Computed values

A substitutional H impurity at the P site (H_P) in GaP (neutral, H relaxed off-center, resembling a vacancy-interstitial pair) was studied in GGA-PBEsol, where its H–Ga distance for the 2 nearest Ga atoms among the neighbors of H and of its initial site equals 1.85 Å, its H–Ga stretching force constant for the 2 nearest Ga atoms among the neighbors of H and of its initial site equals 0.6 eV/Å², its H···Ga contact distance for the 3rd to 4th closest of the Ga atoms adjacent to H or to its site before relaxation equals 3.00 Å and its H–Ga stretching force constant for the 3rd to 4th nearest Ga among the neighbors of H and of its initial site equals 0.2 eV/Å².
Within r2SCAN-D4/SMD//B3LYP-D4, the aqueous cleavage of the Zn-O bond of Zn(OH)(H2O)2-OZn(OH)(H2O)2 (a cluster model of an oxide of In, Ga, Zn or Sn, such as IGZO or ITO) by two HF (route starting with metal binding of the new group, in 1 M pre-associated etchant with 3 extra explicit solvent waters) (remark: this method missed its lab check; the change with temperature is unreliable; the metal has fewer neighbors than in many solids, so may react far more easily than its film; the metal may hold too few waters; ωB97M-V's barriers on metals are below measured ones; forms with a further bridge, which can be much lower, were left out) is found to have a log10 of the per-bond transition state theory rate in s⁻¹ at 80 °C with 1 M preformed etchant complex of 8.2.
CH2CHCHCH2(ads) on Rh(111) was studied in optB88-vdW//rev-vdW-DF2 (remark: the same calculation in rev-vdW-DF2 missed its lab check), where its adsorption energy, with more negative values meaning stronger binding equals -2.23 eV and its ΔE_form (ref. CH4(g) and H2(g)) equals 2.47 eV.
an MFM capacitor at V = 0 (film: Pca21 Hf0.5Zr0.5O2 (001), both electrodes: RuO2 (100) with O termination) (8 cation planes thick, ordered alloy, rutile RuO2 strained to fit the film, abrupt single-domain model, polarization counted from cubic fluorite) was studied in r2SCAN+rVV10 (remark: not checked against measurements; the film became distorted at an interface), where its out-of-plane zero-field polarization of the structure at the film center, relative to cubic fluorite equals 34.8 μC/cm², its εzz at the film center (relative to bulk at the same in-plane lattice) equals 0.4 % and its bulk ⟨Δz⟩ (mean out-of-plane polar cation–anion offset) equals 0.29 Å.
A Si atom (bonded to O and 3 C) of gaseous ethoxytrimethylsilane (SiMe3(OEt)) (free gas-phase molecule) was studied in HSE06 ΔSCF on r2SCAN+rVV10 geometries, where its Si 2p3/2 core ionization energy (vacuum-level reference, calibrated using one measured peak) equals 106.27 eV and its Si 2p3/2 BE shift from Si with 4 bonded H neighbors in SiH4 vapor equals -0.83 eV.
Within r2SCAN+rVV10, a cluster of 4 Rh atoms on the bare TiN(100) surface (non-reacted adsorption configuration) (remark: this method missed its lab check) is found to have an energy of the heaped or upright form less the flat-lying form of -0.08 eV.
The reaction CoCp2 → Co(C5H5)* + C5H5* (CoCp2 = bis(cyclopentadienyl)cobalt) on clean (0001) surface of ruthenium (in-plane cell area 1.01 nm², pressure of the gas 10 Pa) was studied in transition-state theory on optB88-vdW//r2SCAN+rVV10 (remark: r2SCAN+rVV10 missed its lab check on sticking probabilities; a higher saddle may lie on the way; an unconfirmed saddle; crowded by its periodic images; its electronic state is in doubt; with estimated vibrations), where its log₁₀ of the net reaction rate per surface site (s⁻¹) at 150 °C, side reactions ignored equals 4.2, its log₁₀ of the net reaction rate per surface site (s⁻¹) at 250 °C, side reactions ignored equals 4.2, its log₁₀ of the net reaction rate per surface site (s⁻¹) at 350 °C, side reactions ignored equals 4.2 and its log₁₀ of the net reaction rate per surface site (s⁻¹) at 450 °C, side reactions ignored equals 4.1.
the reaction AlCl(NH2)2(g) + e⁻ → AlCl(NH2)(g) + NH2⁺(g) + 2e⁻ was studied in CCSD(T)//ωB97X-D3(BJ) (remark: not checked against measurements), where its minimum energy thermochemically required for the reaction at 0 K equals 15.72 eV.
SiFI(ads) → SiF(ads) + I(ads) on Si-terminated RhSi(011) (MnP type, axes b < a < c) was studied in rev-vdW-DF2 (remark: not checked against measurements), where its ΔrE for separately adsorbed species equals 0.05 eV.
Within r2SCAN+rVV10, the reaction Al* + F* + Hacnac(g) → Al(acnac)* + HF(g) (acnac = 4-iminopent-2-en-2-olate) at a top Al atom (originally bonded to 5 F) on α-AlF3(01-12), 5c site (A = 1.92 nm² per surface cell) (remark: not checked against measurements) is found to have a ΔE_rxn for the ligand-uptake step of -1.07 eV.
The etch step *ReCl + *Cl → ReCl2(g) (the Re is an adatom, and takes Cl from the terrace) on Re(0001) with a terrace Cl coverage of 1.0 nm⁻² (A = 1.05 nm² per surface cell) was studied in RPBE//r2SCAN+rVV10 (remark: not checked against measurements; a higher saddle may lie on the way; the open-shell product is less sure), where its largest cumulative energy rise from any state to a later one on the reaction and desorption pathway equals 4.79 eV.
TiPdGe (P-62m) (r2SCAN lattice parameters and atomic positions) was studied in GGA-PBEsol, where its product of bulk resistivity and electron mean free path for current along a, with constant mean free path equals 57.5 ×10⁻¹⁶ Ω m², its product of bulk resistivity and electron mean free path for current along c, with constant mean free path equals 34.9 ×10⁻¹⁶ Ω m² and its resistivity-mean free path product ρλ in the constant-λ approximation (from the orientationally averaged conductivity) equals 47.3 ×10⁻¹⁶ Ω m².
An O atom (bonded to 1 In, 1 Ga and 2 Zn at 1.92 to 2.20 Å) in amorphous multicomponent oxide with In, Ga and Zn cations in a mole ratio of 1:1:2 (quenched structure 2, no defects) was studied in r2SCAN with semicore states (remark: such values missed their lab check; a learned potential made the glass), where its ¹⁷O C_Q equals 2.17 MHz.
Within LC-ωPBE-D3(BJ)/SMD//B3LYP-D4 with no outer waters and a literature proton hydration energy, the aqueous half-reaction [VOF2(OH)(H2O)2] + e⁻ ⇌ [VOF2(OH)(H2O)]⁻ + H2O (remark: the same calculation in ωB97M-V/SMD missed its lab check; the method's mean absolute error on like measurements is 0.44 V) is found to have a standard-state reduction potential referenced to SHE of 0.89 V.
Within r²SCAN, an O atom (bonded to 3 In and 1 Zn; 3.88 Å from the defect) at an O vacancy holding one H (charge -1; as H on metal; the missing O was bonded to 2 In and 2 Ga; nearest metals Ga at 2.0 Å, In at 2.1 Å, In at 2.2 Å, Ga at 2.2 Å and In at 3.5 Å) in amorphous multicomponent oxide with In, Ga and Zn cations in a mole ratio of 3:2:1 (remark: such values missed their lab check; a learned potential made the glass; metals trap two of the electrons, and in HSE06 such forms are almost never as stable as charge +1) is found to have a ¹⁷O C_Q of 3.82 MHz and a quadrupolar asymmetry parameter ηQ of 0.72.
Within PBEsol on r2SCAN+rVV10 geometries, a free-standing (111) slab of polar orthorhombic (Pca21) HfO2 with 5 cation layers (polar axis along c, 4 H2O adsorbed on each surface per 45 Å² cell) (remark: the same calculation in r2SCAN+rVV10 missed its lab check; includes the effect of the field from its faces' net charge) is found to have an integral adsorption energy per H2O, starting from the uncovered film (negative for exothermic uptake) of -1.179 eV.
the gas-phase dissociation MoO(OMe) → MoO + OCH3 was studied in r2SCAN-D4//ωB97X-D3(BJ) (remark: not checked against measurements), where its bond dissociation energy D_0 equals 4.36 eV.
Within r2SCAN+rVV10, adsorbed XeF2 on the clean (001) surface of C54-TiSi2 (coverage 0.64 per nm², reacted: split into Xe (on Ti) and 2 × F (on Ti), 2 Xe-F bonds opened) (remark: not checked against measurements; the thin slab distorts; the surface is metastable, as it has a lower form) is found to have an energy of reactive adsorption from the gas phase, negative for exothermic adsorption of -8.79 eV.
Within ωB97M-V/C-PCM//B3LYP-D4 with no outer waters and a literature proton hydration energy, the acid–base equilibrium [Fe(H2O)6]²⁺ ⇌ H⁺ + [Fe(OH)(H2O)5]⁺ in aqueous medium (remark: the same calculation in ωB97M-V/SMD missed its lab check) is found to have an acid dissociation constant (pKa) at 25 °C of 5.1.
Si–H bond scission by OH⁻(aq) in the SiGe model cluster Si(GeH3)F2–H (microsolvated by 3 extra waters, 1 mol/L etchant, associative route) was studied in DLPNO-CCSD(T)/CBS//B3LYP-D4 plus ωB97M-V/SMD solvation (remark: this method missed its lab check; another path, with a much lower barrier, may be taken instead), where its ΔG‡(25 °C, largest rise from reactants or any earlier minimum) equals 80.3 kJ mol⁻¹ and its base-10 logarithm of the per-bond Eyring rate in s⁻¹ at 25 °C and an etchant concentration of 1 mol L⁻¹ equals -1.3.
ZrRhGa (P-62m) (r2SCAN lattice parameters and atomic positions) was studied in r2SCAN + Boltzmann transport with a constant relaxation time (remark: this method missed its lab check on Hall coefficients for a constant mean free path; so anisotropic that a polycrystal's value can lie far from the mean), where its ordinary low-field Hall coefficient RH for B ∥ a at 295 K (negative for electrons) equals -1.80 ×10⁻¹⁰ m³/C, its low-field ordinary Hall coefficient RH at 295 K for B ∥ c equals 4.24 ×10⁻¹⁰ m³/C and its ordinary Hall effect (OHE) coefficient averaged over orientations at 295 K (weak field, negative for electrons) equals 0.212 ×10⁻¹⁰ m³/C.
Within r²SCAN, an O atom (bonded to 3 In and 1 Ga; 3.63 Å from the defect) at interstitial H (charge -1; as a hydroxyl; nearest metals In at 2.6 Å, In at 2.6 Å, In at 2.8 Å, Zn at 3.1 Å and In at 3.2 Å) in amorphous In-Ga-Zn oxide (In:Ga:Zn = 2:2:1) (remark: not checked against measurements; a learned potential made the glass; metals trap two of the electrons, and in HSE06 such forms are almost never as stable as charge +1; includes a lasting rearrangement of the glass; without the cell's charged background, about 0.2 eV higher per unit of positive charge; with the core hole its sign may differ) is found to have an O 1s BE shift (initial state only) vs. mean O BE of the defect-free film of -0.12 eV and an initial-state O 1s core-level binding energy shift relative to the same atom in the defect-free structure of 0.09 eV.
Within B2GP-PLYP-D3(BJ)//ωB97X-D3(BJ), the gas-phase dissociative ionization e⁻ + RhMe3 → RhMe2 + CH3⁺ + 2 e⁻ (remark: not checked against measurements) is found to have a minimum energy thermochemically required for the reaction at 0 K of 12.31 eV.
gaseous Fe(CO) (name: carbonyliron) was studied in ωB97M-V//ωB97X-D3(BJ) (remark: a ground state's spin is unsure; spin-contaminated; the neutral has a lower form), where its energy change of the anion on relaxation from the neutral geometry equals -0.06 eV.
Within transition-state theory on optB88-vdW//r2SCAN+rVV10, RuO4 adsorbed on β-Si3N4(0001) with 6.0 Si-H and 6.0 NH per nm² (1.50 nm² cell, gas at 10 Pa) (remark: not checked against measurements; an electron probably moves on adsorption) is found to have a log10(θ) at adsorption-desorption equilibrium for the intact molecule, 250 °C, reactions ignored of -6.3.
Within r²SCAN, a Zn atom (bonded to 4 O; 3.54 Å from the defect) at interstitial H (charge +1; as a hydroxyl; nearest metals Ga at 2.3 Å, In at 2.5 Å, In at 2.8 Å, In at 3.1 Å and Zn at 3.2 Å) in amorphous InGaZnO4 quenched at 3 K/ps (remark: not checked against measurements; a learned potential made the glass; without the cell's charged background, about 0.2 eV higher per unit of positive charge; with the core hole its sign may differ) is found to have a Zn 1s BE shift (initial state only) vs. mean Zn BE of the defect-free film of 0.45 eV and an initial-state Zn 1s core-level binding energy shift relative to the same atom in the defect-free structure of -0.03 eV.
Within rev-vdW-DF2, Ir(MeCp)(cod) adsorbed on Ir(211) (cod: 1,5-cyclooctadiene) (remark: this method missed its lab check on binding energies) is found to have a ΔG of adsorption at 200 °C and a pressure of 10 Pa, harmonic adsorbate model of -2.88 eV, a ΔG of adsorption at 300 °C and a pressure of 10 Pa, harmonic adsorbate model of -2.55 eV and a ΔG of adsorption at 400 °C and a pressure of 10 Pa, harmonic adsorbate model of -2.23 eV.
Within r2SCAN+rVV10, the band of the antisymmetric Hf-Cl stretch of Cl bonded to Hf (mixed with the motion of the slab's own bonds; one mode per cell) at the reacting site after the step N-H* + HfCl4 → N-HfCl3* + HCl on Si(100)-(2×1) with 0.5 ML NH2 and 0.5 ML H (one of each on every dimer, NH2 all on one side of the row) (A_cell = 1.2 nm²) (remark: the product may have lower forms) is found to have a bond length averaged over the stretching bonds of 2.406 Å and a Cartesian force constant of the bonded pair projected onto the bond axis of 9.0 eV/Å².
Within transition-state theory on optB88-vdW//r2SCAN+rVV10, the reaction O-H* + MoOF4 → O-MoOF3* + HF on Cu2O(100) model of the Cu native oxide, with 5.6 bridging OH sites per nm² (in-plane cell area 1.43 nm², pressure of the gas 10 Pa) (remark: r2SCAN+rVV10 missed its lab check on sticking probabilities; a lower path may exist) is found to have a log10 kr (reverse reaction, kr in s⁻¹) at 250 °C of 9.1 and a log10 γ (γ = reaction probability per collision) at 250 °C of 0.0.
Within detailed balance with unit sticking on r2SCAN+rVV10//rev-vdW-DF2, Al(CH3CH(CH2)CH3)Br2 adsorbed on the aluminum-terminated (110) surface of γ-phase TiAl (remark: the same calculation in rev-vdW-DF2 missed its lab check on binding energies; the slab's lower magnetic state isn't used) is found to have a lg(k_des/s⁻¹) at T = 200 °C of -3.3, a lg(k_des/s⁻¹) at T = 300 °C of 0.3 and a lg(k_des/s⁻¹) at T = 400 °C of 2.9.
Within LDA, ZrO2 in the tetragonal P42/nmc structure with Gd replacing 6.25% of the cations, charge-balanced by vacancies on 1.56% of the O sites (lattice-matched to the polar phase's (001) plane under 0% biaxial strain, own minimum-energy orientation, cation disorder from a single Zr30Gd2O63 SQS) (remark: the same calculation in r2SCAN+rVV10 missed its lab check) is found to have an average clamped static dielectric constant of 41.2, a static permittivity normal to the film at fixed strain, with its fourfold axis in the film's plane of 50.6, an ε_min^S (static, smallest principal value) of 22.1, an intermediate principal clamped static permittivity ε^S of 47.1 and a largest principal static relative permittivity ε^S of 54.2.
electron-impact ion-pair formation from gas-phase IrO2I giving I⁺ and IrO2⁻ was studied in B2GP-PLYP-D3(BJ)//ωB97X-D3(BJ) (remark: not checked against measurements; includes a large, rough spin-orbit shift), where its minimum energy thermochemically required for the reaction at 0 K equals 9.59 eV.